Simulation summary

[SevenNet-l3i5 (machine-learned potential)] TiWP2 [P-3m1], (11-20) surface, 11.2 Å film: specific surface energy = 1.73 J/m^2
[PBEsol] cubic ZnPdRhMg [F-43m, no. 216], (110) slab, 6.4 Å film: specific surface energy = 1.66 J/m^2
[vdW-DF-cx] hexagonal Cu3La2Si [P6_3/mmc, no. 194], (10-10) slab, 9.5 Å film (remark: doubtful: it includes the strain energy of another functional's geometry): specific surface energy = 1.42 J/m^2
[WC] alpha-calcium fluoride, (311) slab, 11.5 Å film (remark: doubtful: it includes the strain energy of another functional's geometry): specific surface energy = 0.95 J/m^2; vs expt.: CaF2 (Fm-3m): surface energy 0.45 J/m² (298 K)
[rev-vdW-DF2] monoclinic Y6SiTe3S2 [C2/m, no. 12], (100) slab, 10.0 Å film (remark: doubtful: it includes the strain energy of another functional's geometry): specific surface energy = 1.34 J/m^2
[PET-OMat-S (machine-learned potential)] hexagonal AlZn3Ag3 [P6_3/m, no. 176], (0001) slab, 11.1 Å film: specific surface energy = 0.65 J/m^2
[r2SCAN] rhombohedral Cu4Ag3 [R-3m, no. 166], (11-20) slab, 4.1 Å film: specific surface energy = 1.28 J/m^2
[HSE06] monoclinic Ag8AuPt2 [C2/m, no. 12], (001) slab, 12.2 Å film (remark: doubtful: it includes the strain energy of another functional's geometry): specific surface energy = 1.28 J/m^2
[optB88-vdW] Ru2Rh3Pt4 [C2/m], (100) surface, 21.8 Å film (remark: doubtful: it includes the strain energy of another functional's geometry): specific surface energy = 2.96 J/m^2
[SevenNet-0 (machine-learned potential)] tetragonal ScGeTaO6 [P4_2nm, no. 102], (100) slab, 9.3 Å film: specific surface energy = 0.89 J/m^2
[PBEsol] Y3IrAu2In3 [P-62m], (10-10) surface, 6.6 Å film: specific surface energy = 1.40 J/m^2
[HSE06] Sc4Au3In [R-3m], (11-20) surface, 9.6 Å film (remark: doubtful: it includes the strain energy of another functional's geometry): specific surface energy = 1.13 J/m^2
[PET-MAD-S 1.6 (machine-learned potential)] Ti8AlSb2 [C2/m], (001) surface, 12.7 Å film: specific surface energy = 1.50 J/m^2
[PBEsol] monoclinic Bi2Te2Se [P2_1/m, no. 11], (010) slab, 8.7 Å film (remark: doubtful: the cells may differ in a second way, such as a distortion that only some of them made, so their differences needn't come from the stated change): specific surface energy = 0.28 J/m^2
[vdW-DF2] monoclinic AlCdAgTe3 [Cm, no. 8], (010) slab, 11.1 Å film (remark: doubtful: it includes the strain energy of another functional's geometry): specific surface energy = 0.25 J/m^2
[rVV10] tetragonal ZnNbSc2 [P4/mmm, no. 123], (110) slab, 4.3 Å film (remark: doubtful: it includes the strain energy of another functional's geometry): specific surface energy = 1.38 J/m^2
[TM] orthorhombic In2Au8Ge [Immm, no. 71], (001) slab, 5.9 Å film (remark: doubtful: it includes the strain energy of another functional's geometry): specific surface energy = 1.20 J/m^2
[PBEsol] tetragonal Pt2CoFe [I4/mmm, no. 139], (100) slab, 5.7 Å film: specific surface energy = 2.62 J/m^2
[optB86b-vdW] Ge2STe [R3m], (11-20) surface, 6.0 Å film (remark: doubtful: it includes the strain energy of another functional's geometry): specific surface energy = 0.53 J/m^2
[r2SCAN+SOC] orthorhombic AlRbS2 [Ama2, no. 40], (110) slab, 10.5 Å film (remark: doubtful: it includes the strain energy of another functional's geometry): specific surface energy = 0.57 J/m^2
[r2SCAN+SOC] rhombohedral tungsten diboride [R-3m, no. 166], (11-20) slab, 9.0 Å film (remark: doubtful: it includes the strain energy of another functional's geometry): specific surface energy = 3.02 J/m^2
[MACE-MPA-0 (machine-learned potential)] Sr2GeO4 [Fddd], (010) surface, 7.8 Å film: specific surface energy = 1.00 J/m^2
[HISS] monoclinic Ni2Ir5Fe2 [C2/m, no. 12], (110) slab, 10.6 Å film (remark: not the ground state; doubtful: it includes the strain energy of another functional's geometry): specific surface energy = 2.59 J/m^2
[HSE06] hexagonal NbZr3C2N2 [P-6m2, no. 187], (11-20) slab, 7.9 Å film (remark: doubtful: it includes the strain energy of another functional's geometry): specific surface energy = 3.06 J/m^2
[PET-OMAD-S (machine-learned potential)] monoclinic ZnCaP [C2/m, no. 12], (110) slab, 7.4 Å film: specific surface energy = 1.01 J/m^2
[HSEsol] orthorhombic BeRbF3 [P2_12_12_1, no. 19], (001) slab, 18.8 Å film (remark: doubtful: it includes the strain energy of another functional's geometry): specific surface energy = 0.15 J/m^2
[PBEsol] hexagonal PbPdLa [P-62m, no. 189], (10-10) slab, 6.7 Å film: specific surface energy = 1.13 J/m^2
[EAM (force field)] Ti3Co2Cu [P-3m1], (11-20) surface, 8.4 Å film: specific surface energy = 1.66 J/m^2
[HISS] tetragonal CrW3V4 [P4/mmm, no. 123], (110) slab, 8.5 Å film (remark: doubtful: it includes the strain energy of another functional's geometry): specific surface energy = 3.38 J/m^2
[MACE-MPA-0 (machine-learned potential)] orthorhombic Al8Co2Fe [Immm, no. 71], (001) slab, 15.9 Å film (remark: not the ground state): specific surface energy = 1.68 J/m^2
[HSE06] Pd2Au3Sn2 [C2/m], (010) surface, 7.0 Å film (remark: doubtful: it includes the strain energy of another functional's geometry): specific surface energy = 0.97 J/m^2
[PBEsol] tetragonal germanium telluride [P4/m, no. 83], (110) slab, 13.8 Å film: specific surface energy = 0.23 J/m^2